Computed values

WMoS3Se (Pmc21), sheet, 1 layer by mTASK (remark: doubtful) → electron affinity χ 3.8 eV
Pb2STe (C2/m), (001) surface, 14.3 Å film by PBEsol → electron affinity χ 3.7 eV
Cs4RhO4 (I4/m), (100) surface, 17.2 Å film by r²SCAN+D3(BJ) (remark: not the ground state) → electron affinity χ 1.0 eV
CeO2, (111)-oriented film, about 9 Å thick by r2SCAN → electron affinity χ 4.4 eV
(100)-oriented Tl3ClBr2 surface (Immm, #71), 11.5 Å film by r²SCAN+rVV10 → electron affinity χ 3.2 eV
(110)-oriented Rb2NaRhF6 surface (Fm-3m, #225), 9.0 Å film by r²SCAN+D3(BJ) → electron affinity χ 3.5 eV
(11-20)-oriented BaPtTe surface (P6_3/mmc, #194), 6.9 Å film by r2SCAN → electron affinity χ 3.0 eV
(10-10)-oriented NaYTl2Cl6 surface (R-3, #148), 8.7 Å film by HSE06 → electron affinity χ 2.3 eV
(010)-oriented Y6NiBr10 surface (P-1, #2), 8.1 Å film by LDA → electron affinity χ 3.7 eV
(110)-oriented Bi2Si2O7 surface (C2/m, #12), 16.7 Å film by HSE06 → electron affinity χ 3.4 eV
(100)-oriented SrZnO2 surface (Pnma, #62), 14.5 Å film by HSE06 (remark: doubtful: the cells may differ in a second way, such as a distortion that only some of them made, so their differences needn't come from the stated change) → electron affinity χ 3.6 eV
(10-10)-oriented FrRb2Br3 surface (P-3m1, #164), 4.3 Å film by PBEsol → electron affinity χ 1.9 eV
(010)-oriented Al2O3 surface (C2/c, #15), 8.6 Å film by PBEsol → electron affinity χ 3.6 eV; vs lab value: Al2O3 (phase not stated): electron affinity = 1.92 eV
Bi2Sb2S3Te3, 2D form by SCAN+rVV10 → electron affinity χ 5.0 eV
(010)-oriented CsRbPdS2 surface (Imm2, #44), 11.0 Å film by mTASK → electron affinity χ 2.4 eV
(110)-oriented In2S3 surface (Imm2, #44), 11.2 Å film by HSE06 → electron affinity χ 4.4 eV